{"compound": "In-Ga-Zn oxide (amorphous, 1:2:1 metal atomic ratio)", "system": "O atom (neighbours Ga at 1.81 Å (which has 4 O), Zn at 1.95 Å (4 O), In at 2.28 Å (4 O); 3.19 Å from the defect) at an O vacancy (charge 0; the missing O was bonded to 1 In and 2 Ga; nearest metals Ga at 1.4 Å, In at 1.7 Å, Ga at 2.9 Å, Zn at 3.3 Å and Ga at 3.4 Å)", "method": "r2SCAN with a full core hole", "remark": "such values missed their lab check; a learned potential made the glass", "shift of the onset of the O K-edge absorption (relative to the same atom without the defect) [eV]": -0.46, "shift of the centroid of the O K-edge absorption (relative to the same atom without the defect) [eV]": 0.04}
{"compound": "amorphous InGaZnO4 (cooled at 3 K/ps)", "system": "O atom (neighbours Ga at 1.88 Å (which has 4 O), Ga at 1.94 Å (4 O), Zn at 2.18 Å (4 O), In at 2.31 Å (5 O); 2.68 Å from the defect) at an O vacancy (charge +2; the missing O was bonded to 1 In, 2 Ga and 1 Zn; nearest metals In at 2.2 Å, Zn at 2.4 Å, Ga at 2.5 Å, Ga at 2.8 Å and In at 3.1 Å)", "method": "r2SCAN with a full core hole", "remark": "such values missed their lab check; a learned potential made the glass", "shift of the onset of the O K-edge absorption (relative to the same atom without the defect) [eV]": 0.00, "shift of the centroid of the O K-edge absorption (relative to the same atom without the defect) [eV]": -0.02}
{"compound": "In-Ga-Zn oxide (amorphous, 4:1:1 metal atomic ratio)", "system": "O atom (neighbours Ga at 1.81 Å (which has 4 O), In at 2.18 Å (6 O), In at 2.20 Å (5 O); 2.52 Å from the defect) at an O vacancy (charge +2; the missing O was bonded to 3 In and 1 Ga; nearest metals In at 2.2 Å, Ga at 2.2 Å, In at 2.4 Å, In at 2.7 Å and Zn at 3.0 Å)", "method": "LAK with a full core hole on r2SCAN geometries", "remark": "such values missed their lab check; a learned potential made the glass; includes a lasting rearrangement of the glass", "shift of the onset of the O K-edge absorption (relative to the same atom without the defect) [eV]": -0.61, "shift of the centroid of the O K-edge absorption (relative to the same atom without the defect) [eV]": -0.29}
{"compound": "In-Ga-Zn oxide (amorphous, 10:1:1 metal atomic ratio)", "system": "O atom (of a hydroxyl; neighbours In at 2.18 Å (which has 5 O), In at 2.19 Å (5 O); H at 0.982 Å; 0.98 Å from the defect) at interstitial H (charge +1; as a hydroxyl; nearest metals In at 2.6 Å, In at 2.6 Å, In at 3.0 Å, In at 3.1 Å and In at 3.2 Å)", "method": "r2SCAN with half a core hole", "remark": "such values missed their lab check; a learned potential made the glass; includes a lasting rearrangement of the glass", "shift of the onset of the O K-edge absorption (relative to the same atom without the defect) [eV]": 2.12, "shift of the centroid of the O K-edge absorption (relative to the same atom without the defect) [eV]": 1.91}